Computed values

Compound & System & Functional & Remark & Result \\
\hline
Ge–Si bond oxidation in Ge(GeH$_{3}$)$_{2}$(OH)-SiH$_{3}$ (SiGe model cluster) by aqueous HO$_{2}$⁻ & 3 further explicit waters, etchant at 1 mol/L, multistep oxidation & ωB97M-V/SMD//B3LYP-D4 & this method missed its lab check; no saddle was found, so a constrained structure stands in for it & electronic energy of the second saddle point (Ge-Si breaking) relative to the separated-reactant asymptote -54.3 kJ/mol \\
CoSi$_{2}$(111) (bare, Si-Co-Si termination) & surface Co atom (bonded to 7 Si, and to Ga of the adsorbate; 0.6 Å below the adsorbate-free surface's top heavy atom) beside reacted GaEt3 (split into C4H10Ga (on Co and Si) and C2H5 (on Si)), coverage 0.91 per nm² & r2SCAN on r2SCAN+rVV10 geometries & other products may be lower & ground-state partial charge on Co from Bader analysis -1.12 e; Bader charge on core-ionised Co, counting the hole's positive charge -0.81 e \\